Computed values

gamma-indium monoselenide (space group R3m) by r2SCAN+D3(BJ) -> volume 30 Å³/atom
Ga3AlBAs5 (space group Imm2) by r2SCAN -> lowest optical phonon at the zone centre (negative if imaginary) 64.47 cm⁻¹, mean lattice thermal conductivity at 300 K 22.97 W/(m K), mean lattice thermal conductivity at 300 K with a single isotope of each element 23.34 W/(m K)
ordered MgS0.25Te0.75 (space group Cm), +2% biaxial strain in (001), no Poisson relaxation by HSE06 -> calculated band gap 2.6 eV
Pd2AuIn2 intermetallic (space group P3m1) by HSE06 -> calculated band gap 0.0 eV